First-principles data

With DFT-PBEsol, we obtain for ordered PbCd0.5Zn0.5Se2 [Pm, no. 6] (at a pressure of 1 GPa) an average volume per atom of 29.4 A^3/atom.

Calculations on hexagonal molybdenum disilicide (uniaxially strained by -1.5% along [11-20], zero transverse strain) with mTASK yield an onset of the high-absorption region (α ≥ 10/μm) of 1.571 eV, a reflectivity R(λ = 589 nm) of 52.25 %, a refractive index n (λ = 589 nm) of 5.798, an Im(ñ) at 589 nm of 1.536, a refractive index n (λ = 193 nm) of 3.166 and an Im(ñ) at 193 nm of 3.474. In the lab, unstrained MoSi2 (C11b, I4/mmm) shows a refractive index of 4.734 (single crystal, at 590.4 nm, in the basal plane, ellipsometry).

With DFT-PBEsol, we obtain for Pt2AgAuGa4 [Pm, no. 6] (under biaxial strain of +1% in the (010) plane) a D(E) averaged from about 0.2 eV below to about 0.2 eV above EF of 0.248 states/eV per atom, an E_strain of 1.192 meV atom⁻¹ and an average of the two in-plane principal stresses (tension taken as positive) of 1.091 GPa.

Calculations on Sr12Ag2InGa [Cmmm] with DFT (r2SCAN) yield a density of 3.519 g/cm³, a mean nearest-neighbour (NN) spacing of 3.549 Å, a cell length a of 8.061 Å, a b-axis lattice constant of 21.07 Å, a cell length c of 8.065 Å and a ⟨dNN⟩ (Ga site, 8-fold coordination) of 3.375 Å.

With DFT-PBEsol, we obtain for AuBiTe [C2/c, no. 15] (remark: doubtful: it relaxed to a cell whose proportions differ from the given one's by over 8%) a formation energy per atom of -0.12 eV per atom.

With DFT-PBEsol, we obtain for Au4Al5 [P-1, no. 2] (remark: without LO-TO splitting) a highest-frequency Γ mode without LO–TO splitting of 354 1/cm.

With DFT (r2SCAN), we obtain for CdSc2CSn [P4/mmm, no. 123] a formation energy per atom of -0.45 eV per atom.

With PET-MAD-S 1.6 (machine-learned potential), we obtain for ordered CaMgSi0.75Ge0.25 [I4mm, no. 107] (under biaxial strain of +1% in the (001) plane) an E_strain of 1.423 meV atom⁻¹ and an average of the two in-plane principal stresses (tension taken as positive) of 0.955 GPa.